{"compound": "monoclinic hafnia", "system": "nitrogen-titanium pair (N(i)–Ti(Hf)), energetically preferred configuration in each charge state", "method": "DD-r²SCAN", "remark": "not checked against measurements", "(2+/+) charge transition level above the VBM [eV]": 2.38, "shift per unit pressure of the (+2/+1) defect level measured from the valence band edge, ET − EV [meV/GPa]": -11, "pressure coefficient of the (+2/+1) transition level relative to the conduction band, as depth below the CBM [meV/GPa]": 19}
{"compound": "beta-silicon carbide", "system": "manganese at an interstitial site (Mn(i))", "method": "DFT-HSE06", "remark": "a lower state may be missing; less sure for a partly filled d or f shell; this method missed its lab check", "(2+/+) charge transition level above the VBM [eV]": 1.43, "(2+/+) charge transition level below the CBM [eV]": 0.80}
{"compound": "Co interstitial inside the layer of free-standing monolayer 2H-WSe2", "method": "DFT-HSE06", "remark": "the same atoms are lower as another defect; such values missed their lab check", "(+/0) charge transition level above the VBM [eV]": -0.13, "(+/0) charge transition level below the CBM [eV]": 2.21, "CTL (+1/0) w.r.t. vacuum [eV]": -5.61, "(0/-) charge transition level above the VBM [eV]": 1.60, "(0/-) charge transition level below the CBM [eV]": 0.48, "CTL (0/-1) w.r.t. vacuum [eV]": -3.88}
{"compound": "nitrogen substituting for oxygen in amorphous InGaZnO4", "system": "on a host O site, original nearest neighbours Ga (1.85 Å), Ga (1.86 Å) and Zn (2.11 Å)", "method": "DFT-HSE06", "remark": "a learned potential made the glass; not checked against measurements, and a related check on crystals missed; one site in one model; includes a lasting rearrangement of the glass", "(+/-) charge transition level above the VBM [eV]": 1.65}
{"compound": "monolayer 2H-MoS2:V (free-standing), V on the Mo site with an adjacent vacancy of S", "method": "rev-vdW-DF2", "remark": "such values missed their lab check", "(+/0) charge transition level above the VBM [eV]": -0.23, "(+/0) charge transition level below the CBM [eV]": 1.96, "CTL (+1/0) w.r.t. vacuum [eV]": -6.39, "(0/-) charge transition level above the VBM [eV]": 0.69, "(0/-) charge transition level below the CBM [eV]": 1.04, "CTL (0/-1) w.r.t. vacuum [eV]": -5.47}
{"compound": "Si_ad on free-standing ML h-BN", "method": "dielectric-dependent range-separated hybrid r²SCAN", "remark": "a charge is only barely stable; such values missed their lab check", "(2+/+) charge transition level above the VBM [eV]": 0.04, "CTL (+2/+1) w.r.t. vacuum [eV]": -7.81}
{"compound": "Y adatom defect in free-standing monolayer WS2 (2H phase)", "method": "r²SCAN+rVV10", "remark": "the same atoms are lower as another defect; such values missed their lab check", "(+/0) charge transition level above the VBM [eV]": 1.31, "(+/0) charge transition level below the CBM [eV]": 0.66, "CTL (+1/0) w.r.t. vacuum [eV]": -4.64}
{"compound": "β-Si3N4", "space_group": "P63/m", "system": "Bi on Si's site", "method": "r²SCAN with HSE06 band edges", "remark": "spin-orbit coupling matters here, and is left out; a charge may not be stable; the host's gap may be too narrow; this method missed its lab check", "(+/0) charge transition level above the VBM [eV]": 1.87, "(+/0) charge transition level below the CBM [eV]": 3.90, "(0/-) charge transition level above the VBM [eV]": 1.92, "(0/-) charge transition level below the CBM [eV]": 3.85}